First-principles data

F-covered Cu(111) at a coverage of 13.7 F atoms/nm², starting from the clean surface, 0.66 nm^2 surface supercell
functional: r2SCAN+rVV10
remark: a rebuilt layer, which a real surface needn't reach
broken back-bond count per simulation cell: 15

a Ge dangling bond (backed by two Ge and one O) with B in place of the Ge near the interface of Al2O3 on Ge(001), 0.8 Å into the Ge from interface 1, the upper (001) face of Ge against Al2O3
functional: HSE06 hybrid DFT
remark: one site in one model; the defect moves or rebonds away from this site; this method missed its lab check
energy of the 0/-1 charge transition level above the valence-band maximum of germanium: 0.41 eV
energy of the -1/-2 charge transition level above the valence-band maximum of germanium: 0.57 eV

initially clean rutile SnO<sub>2</sub>(110) with 4.7 adsorbed HCl molecules per nm², 1.29 nm^2 surface supercell
functional: HSE06//r2SCAN+rVV10
remark: sensitive to the slab's thickness
vacuum-level shift ΔE<sub>vac</sub> from the unmodified surface, with the slab-interior potential as reference: -0.02 eV

an O vacancy near the interface of amorphous ZrO2 on amorphous Al2O3, 5.4 Å into the amorphous ZrO2 from interface 1, total charge +1, reaction: H in the O vacancy → the vacancy + H on a nearby anion
functional: HSE06 hybrid DFT
remark: one path at one site in one model; not checked against measurements
forward barrier height: 2.11 eV
reverse energy barrier: 0.15 eV
E<sub>FS</sub> − E<sub>IS</sub>: 1.96 eV

hydroxylated α-Al2O3(0001), with 15.3 bridging OH per nm², Br atom (bonded to Sn; accepting an H bond from O; one of 4 alike) of intact adsorbed SnBr4, coverage 0.73 per nm²
functional: r2SCAN+rVV10
remark: a bond of the surface opens
bromine–tin bond length: 2.55 angstrom
H···acceptor distance of the hydrogen bond accepted from O: 2.42 angstrom
perpendicular height above the outermost heavy atom of the adsorbate-free substrate: 3.2 angstrom

beta-Ga<sub>2</sub>O<sub>3</sub> in C2/m, La substituting for Ga, Ga(oct) site, charge state 0, [defect] = 1 × 10²⁰ cm⁻³, directional average
functional: r2SCAN + T-matrix and Boltzmann transport
remark: this method missed its lab check; probably a little high, from the phonon mesh
lattice thermal conductivity suppression (1 − κ<sub>L</sub>/κ<sub>L</sub>,0) at 300 K: 32 %
thermal resistivity increment ΔW (300 K): 25 m K/kW

ScGe<sub>2</sub> in Cmcm, r2SCAN-relaxed structure, c < a < b
functional: r2SCAN meta-GGA
ballistic-limit conductance per cross-sectional area, current crossing the (001) plane: 0.709 ×10¹⁵ S/m²
ballistic-limit conductance per cross-sectional area, current crossing the (100) plane: 0.594 ×10¹⁵ S/m²
ballistic-limit conductance per cross-sectional area, current crossing the (010) plane: 0.439 ×10¹⁵ S/m²
ballistic-limit conductance per cross-sectional area, current crossing the (110) plane: 0.588 ×10¹⁵ S/m²
ballistic-limit conductance per cross-sectional area, current crossing the (101) plane: 0.631 ×10¹⁵ S/m²
ballistic-limit conductance per cross-sectional area, current crossing the (011) plane: 0.703 ×10¹⁵ S/m²

Mo on Si's site in a stack of amorphous SiO2 between Mo(110) electrodes with 1.8 more O per nm², 2.4 Å from the electrode's outer plane at interface 1, at a site bonded to 4 O, 8.9×10¹³ per cm²
functional: DFT (PBEsol)
remark: one site in one model; includes another atom's leaving its site
number of electrons the electrode gains from the defect, from Bader analysis: -0.72
Bader effective charge of the Mo atom (negative = electrons gained): 1.21 e

reaction MgBr(NH<sub>2</sub>)(g) + e⁻ → MgBr⁺(g) + NH<sub>2</sub>(g) + 2e⁻
functional: B2GP-PLYP-D3(BJ)//ωB97X-D3(BJ)
remark: not checked against measurements
reaction threshold energy from thermochemistry at 0 K: 11.10 eV

short-circuited metal-ferroelectric-metal capacitor with (001)-oriented Pca21 Hf<sub>0.5</sub>Zr<sub>0.5</sub>O<sub>2</sub> and RuAl(110) electrodes, 8 cation layers thick, ordered alloy, CsCl-type RuAl strained to match the film, abrupt interfaces, single domain, polarization relative to cubic fluorite
functional: PBEsol on r2SCAN+rVV10 geometries
remark: the same calculation in r2SCAN+rVV10 missed its lab check; includes any change in the interface's bonding
ΔΦ<sub>B</sub> for electrons (P away from electrode − P toward electrode): 0.12 eV

Cu segregated to the Σ3 (111)[1-10] symmetric tilt GB in body-centred cubic Mo, substituted for Mo, areal solute concentration 5.82 atoms/nm²
functional: LAK + Landauer transport
remark: the same calculation in r2SCAN missed its lab check on pure metals' clean boundaries; may not be converged
solute contribution to the specific grain boundary resistance: -0.159 fΩ m²
resistance-area product: 0.648 fΩ m²
average probability of electron reflection: 43.0 %
Landauer G/A: 0.6627 ×10¹⁵ S/m²

freestanding anatase (I41/amd) TiO<sub>2</sub> (112) slab with 6 cation layers, surface loading of 1 H<sub>2</sub>O for every 29 Å² of each face
functional: HSE06 on r2SCAN+rVV10 geometries
remark: not checked against measurements; sensitive to the arrangement of H; the k-mesh can miss a band edge
bulk-referenced electron affinity (average of the two surfaces): 4.42 eV

hydrogen interstitial in a-InGaZnO<sub>4</sub>, 168-atom model no. 7, E<sub>F</sub> = E<sub>CBM</sub>, chemical potential from ½H<sub>2</sub>
functional: HISS
remark: a learned potential made the glass; not checked against measurements
formation energy E^f[X^q] of the lowest-energy site, q = +1: -0.64 eV
ΔE<sub>f</sub>(q = -1) at the lowest-energy site, with q = -1 limited to the hydride: 0.27 eV

SiH<sub>3</sub>SiHSiH<sub>3</sub>* on Si-terminated CoSi<sub>2</sub>(111)
functional: rev-vdW-DF2
remark: a bond is so stretched that an adsorbate may be little more than its pieces; some starts fell apart, so it may be short-lived
nearest surface Co distance from adsorbate Si: 2.33 angstrom
shortest Si-Si bond length at the adsorbate/surface interface: 2.48 angstrom
nearest surface Co distance from adsorbate H: 1.57 angstrom
nearest surface Si distance from adsorbate H: 1.77 angstrom
r<sub>max</sub>(Si–H), adsorbate-internal bonds: 1.51 angstrom
maximum Si-Si bond length within the adsorbate: 2.51 angstrom

bare RuAl(110), W atom (bonded to 5 Cl, and to Al of the surface) of intact adsorbed WCl5, coverage 1.00 per nm²
functional: r2SCAN on r2SCAN+rVV10 geometries
remark: at best metastable, as a reacted form is lower
Bader charge on W in the ground state: 1.33 e
local spin magnetic moment on W in the ground state: 1.05 μB

Cu<sub>6</sub>Ca<sub>2</sub>P<sub>5</sub> in I4/mmm, r2SCAN lattice parameters and atomic positions
functional: LAK + Boltzmann transport with a constant relaxation time
remark: the same calculation in r2SCAN missed its lab check on Hall coefficients for a constant mean free path
initial slope dρ_H/dB of the ordinary Hall resistivity for B ∥ a at 295 K (negative if electron-like): 5.85 ×10⁻¹⁰ m³/C
ordinary Hall resistivity per unit field ρ<sub>H</sub>/B at 295 K for weak B along c (negative for electron-like conduction): 3.95 ×10⁻¹⁰ m³/C
ordinary Hall coefficient R<sub>0</sub> in the weak-field limit at 295 K, averaged over directions (negative for electron-like carriers): 5.22 ×10⁻¹⁰ m³/C

PtCuAsS<sub>2</sub> in Cmc2<sub>1</sub>, r2SCAN cell and atomic positions, with b > c > a
functional: r2SCAN+SOC + Boltzmann transport with a constant relaxation time
remark: the same calculation in r2SCAN missed its lab check on Hall coefficients for a constant mean free path; its Fermi surface is small, so slight doping could change this greatly; it has a gap, or nearly one, in some functional, so may be no metal
initial slope dρ_H/dB of the ordinary Hall resistivity for B ∥ a at 295 K (negative if electron-like): -519 ×10⁻¹⁰ m³/C
ordinary R<sub>H</sub> (B ∥ b, B → 0, 295 K): -213 ×10⁻¹⁰ m³/C
ordinary Hall resistivity per unit field ρ<sub>H</sub>/B at 295 K for weak B along c (negative for electron-like conduction): -147 ×10⁻¹⁰ m³/C
ordinary Hall coefficient R<sub>0</sub> in the weak-field limit at 295 K, averaged over directions (negative for electron-like carriers): -293 ×10⁻¹⁰ m³/C

diffusion of the interstitial H along the Σ5 (310)[001] symmetric tilt grain boundary in diamond-cubic Si, q = +1
functional: DD-PBE0
remark: not checked against measurements; no finite-size charge correction
E<sub>m</sub> along [001]: 0.77 eV
E<sub>m</sub> along [1-30]: 0.73 eV
excess migration barrier over bulk for the easiest direction: 0.27 eV

amorphous indium zinc oxide with an atomic In:Zn ratio of 1:2, O atom (bonded to 1 In and 3 Zn; 3.45 Å from the defect) at an O vacancy (charge +2; the missing O was bonded to 1 In and 3 Zn; nearest metals In at 2.3 Å, Zn at 2.4 Å, Zn at 2.5 Å, Zn at 2.7 Å and Zn at 3.3 Å)
functional: r2SCAN meta-GGA
remark: such values missed their lab check; a learned potential made the glass
¹⁷O quadrupole coupling constant (C_Q): -1.44 MHz
η<sub>Q</sub>: 0.62

gas-phase dissociative electron attachment e⁻ + YMe3 → YMe2 + CH3⁻
functional: CCSD(T)//ωB97X-D3(BJ)
remark: not checked against measurements
reaction threshold energy from thermochemistry at 0 K: 2.76 eV

the product complex of the gas-phase ligand exchange Rh(Me-amd)(CO)2 + AlH3 → RhH(CO)2 + AlH2(Me-amd), singlet; Me-amd: N,N'-dimethylacetamidinate
functional: ωB97X-D3(BJ)
r_Rh–N (bond cleaved in the reaction): 3.63 angstrom
Rh-N MBO (bond broken on reaction): 0.00
r_Al–H (bond cleaved in the reaction): 1.88 angstrom
Al-H MBO (bond broken on reaction): 0.35
separation of the rhodium and hydrogen atoms between which the reaction forms a bond: 1.66 angstrom
Rh-H Mayer bond order (bond formed by the reaction): 0.55

Au in Fm-3m, free-standing 4.05 nm thick (111) film, 17 atomic layers, 300 K, current along [1-21]
functional: PBEsol + non-self-consistent spin-orbit coupling on rescaled r2SCAN geometries
remark: not checked against measurements
ballistic conductance normalised to width: 43.7 G₀/nm
ballistic Landauer conductance per cross-sectional area G/A: 0.846 ×10¹⁵ S/m²
specific ballistic conductance (G/A) divided by its bulk value: 0.957
(σ/τ)/(σ/τ)_bulk at equal constant τ: 0.939

clean monoclinic ZrO<sub>2</sub>(-111), ordered monolayer of the carboxylic acid C3H6O2 (R-COOH → RCOO* + H*, R = ethyl, H* on a surface anion), molecules packed at 4.51 per nm², 2 to a cell
functional: rev-vdW-DF2
remark: not checked against measurements
energy change per molecule on reaction of the gas with the uncoated surface (negative if energy is released): -1.97 eV
reaction energy per unit area relative to the uncoated surface and gas-phase molecules (negative = favorable): -8.9 eV/nm²

single Ir atom on unsupported 1H-phase WSe<sub>2</sub> monolayer with a pore left by removing one W and its full shell of six Se
functional: HSE06+rVV10 on r2SCAN+rVV10 geometries
remark: the same calculation in r2SCAN+rVV10 missed its lab check; the empty opening is metastable
depth of the deepest binding site below the free-atom energy (positive if bound): 8.07 eV
ΔE at the most stable site, relative to an adatom on the defect-free sheet: -5.57 eV

amorphous indium gallium oxide with an atomic In:Ga ratio of 1:1, O atom (bonded to 2 In and 1 Ga; to 1 In and 2 Ga without the defect; 2.51 Å from the defect) at an O vacancy holding one H (charge +1; as H on metal; the missing O was bonded to 2 In and 2 Ga; nearest metals In at 2.2 Å, Ga at 2.4 Å, Ga at 2.4 Å, In at 2.8 Å and Ga at 3.4 Å)
functional: r2SCAN meta-GGA
remark: not checked against measurements; a learned potential made the glass; without the cell's charged background, about 0.2 eV higher per unit of positive charge; with the core hole its sign may differ
initial-state contribution to the O 1s binding energy shift from the average over O atoms in the defect-free film: 0.21 eV
initial-state O 1s core-level binding energy shift relative to the same atom in the defect-free structure: -0.19 eV

bare NiAl(110) slab, bis(cyclopentadienyl)ruthenium adsorbed, simulation cell cross-section 0.92 nm²
functional: transition-state theory on r2SCAN+rVV10
remark: not checked against measurements
Arrhenius parameter E<sub>a</sub> of molecular desorption at 250 °C: 0.55 eV
base-10 logarithm of the Arrhenius A factor for non-dissociative desorption in s⁻¹ at 250 °C: 16.0
log10 of the rate coefficient for molecular desorption in s⁻¹ at 150 °C: 9.4
log10 of the rate coefficient for molecular desorption in s⁻¹ at 250 °C: 10.7
log10 of the rate coefficient for molecular desorption in s⁻¹ at 350 °C: 11.5
log10 of the rate coefficient for molecular desorption in s⁻¹ at 450 °C: 12.1

Al in Fm-3m, mode I cleavage on (110)
functional: r2SCAN meta-GGA
remark: this method missed its lab check; leaves out plastic flow and lattice trapping
Griffith fracture toughness K_Ic (min. over crack front orientations): 0.53 MPa m^0.5
maximum Griffith mode-I fracture toughness over crack-front directions: 0.54 MPa m^0.5

polar orthorhombic (Pca21) Hf<sub>0.5</sub>Zr<sub>0.5</sub>O<sub>2</sub> with Y on 6.25% of the cation sites and compensating vacancies on 1.56% of the O sites, Hf<sub>15</sub>Zr<sub>15</sub>Y<sub>2</sub>O<sub>63</sub> SQS (one configuration), (001) film, in-plane strain -3% biaxial, single domain, long axis labelled 1, polarization axis labelled 3 with its sense taken from the fluorite parent
functional: DFT (PBEsol)
remark: not checked against measurements; functionals disagree widely
piezoelectric stress coefficient e<sub>33</sub>: -0.51 C m⁻²

wurtzite Al<sub>0.67</sub>Sc<sub>0.33</sub>N in which Ca replaces 4.17% of the cations and O replaces 4.17% of the anions, stress-free, one Al<sub>30</sub>Sc<sub>16</sub>Ca<sub>2</sub>N<sub>46</sub>O<sub>2</sub> SQS, homogeneous ferroelectric reversal along the path through the layered-hexagonal nonpolar reference
functional: DFT-LDA
remark: the same calculation in r2SCAN+rVV10 missed its lab check; real films switch at far lower fields
theoretical intrinsic coercivity from the steepest slope of the polarization-reversal path, forward: 7.9 MV/cm
E<sub>c</sub>,int from the path's maximum slope, backward direction: 8.7 MV/cm

one Ni atom on a free-standing InSe monolayer missing one Se atom from its upper face, adsorbed from below
functional: r2SCAN+rVV10
q<sub>Bader</sub>(Ni): 0.06 e
local magnetic moment on the Ni atom from Hirshfeld partitioning: 0.00 μB
net spin magnetization: 0 μB
d<sub>min</sub>(Ni–Se): 2.38 angstrom
d<sub>min</sub>(Ni–In): 2.55 angstrom

the gas-phase dissociative electron attachment e⁻ + BCl2(OH) → BCl2 + OH⁻
functional: r2SCAN-D4//ωB97X-D3(BJ)
remark: not checked against measurements
reaction threshold energy from thermochemistry at 0 K: 4.42 eV

homogeneous gas reaction in which Ti(CH<sub>3</sub>)Cl<sub>3</sub> and BH<sub>3</sub> swap ligands to yield TiHCl<sub>3</sub> and BH<sub>2</sub>CH<sub>3</sub>
functional: PW6B95-D3(BJ)//ωB97X-D3(BJ)
remark: not checked against measurements; the saddle lies below the separated products; part of the path wasn't followed, so the barrier may be higher
singlet TS enthalpy at 298 K with respect to the isolated reactants: -0.6 kJ/mol